Sn₂OF₂ (#12), under uniaxial strain of -0.75% in the [001] direction; rev-vdW-DF2; total energy per atom referenced to zero strain 0.160 meV atom⁻¹; axial stress under uniaxial loading (tensile positive) -0.244 GPa
In4Se3S (P3m1), +6.75% shear strain between [11-20] and [0001]; SevenNet-l3i5+D3(BJ) (machine-learned potential); total energy per atom referenced to zero strain 2.325 meV atom⁻¹; shearing stress (τ) 0.144 GPa
Sn₂GeSiO₈ (#10), -3% (001) biaxial strain, out-of-plane dimension fixed; r²SCAN+D3(BJ); total energy per atom referenced to zero strain 34.66 meV atom⁻¹; average in-plane stress (σxx + σyy)/2 (tensile > 0) -18.66 GPa
GaAlAsSb (#160), +1.6% (0001) biaxial strain, out-of-plane dimension fixed; PET-OMat-S (machine-learned potential); total energy per atom referenced to zero strain 5.060 meV atom⁻¹; average in-plane stress (σxx + σyy)/2 (tensile > 0) 1.825 GPa
wurtzite ZnO (P63mc), +1.6% uniaxial strain along [1-100], other dimensions held; Tersoff (force field); total energy per atom referenced to zero strain 1.916 meV atom⁻¹; axial stress under uniaxial loading (tensile positive) 3.168 GPa
Sb8Te9 (R-3m), +2% uniaxial strain along [11-20], other dimensions held; revPBE+D3(BJ); total energy per atom referenced to zero strain 3.376 meV atom⁻¹; axial stress under uniaxial loading (tensile positive) 1.728 GPa
TaW₆ (#139), biaxially strained by +1.5% in the (001) plane; GFN1-xTB (tight binding); total energy per atom referenced to zero strain 10.75 meV atom⁻¹; average in-plane stress (σxx + σyy)/2 (tensile > 0) 6.674 GPa
beta-tin-type InSb (#119), biaxially strained by -0.5% in the (001) plane; PET-OMAD-S (machine-learned potential); total energy per atom referenced to zero strain 0.434 meV atom⁻¹; average in-plane stress (σxx + σyy)/2 (tensile > 0) -0.526 GPa
Ga₅AlP₆ (#8), biaxially strained by +3% in the (001) plane; MACE-MPA-0 (machine-learned potential); total energy per atom referenced to zero strain 16.22 meV atom⁻¹; average in-plane stress (σxx + σyy)/2 (tensile > 0) 4.019 GPa
Ti₈C₅ (#166), under uniaxial strain of -0.75% in the [0001] direction; GFN1-xTB (tight binding); total energy per atom referenced to zero strain 0.481 meV atom⁻¹; axial stress under uniaxial loading (tensile positive) -1.897 GPa
rhombohedral WS₂, under uniaxial strain of +0.8% in the [112̄0] direction; GFN1-xTB (tight binding); total energy per atom referenced to zero strain 0.655 meV atom⁻¹; axial stress under uniaxial loading (tensile positive) 1.521 GPa
Zn₂SnGeO₆ (#146), biaxially strained by +0.75% in the (0001) plane; GGA-PBE; total energy per atom referenced to zero strain 1.367 meV atom⁻¹; average in-plane stress (σxx + σyy)/2 (tensile > 0) 2.740 GPa